Computed values

| Compound | Symmetry | System | Method | Result |
|---|---|---|---|---|
| rhombohedral LiAuH2 | R-3m | uniaxial ε_[11-20] = -3%, ε⊥ = 0 | HSE | calculated minimum direct energy gap 1.039 eV; energy difference ΔE with respect to the unstrained lattice 1.800 meV atom⁻¹; uniaxial stress σ (positive in tension) -1.872 GPa |
| tetragonal AgAl7 | P4/mmm | - | TPSS | calculated band gap Eg 0.00 eV |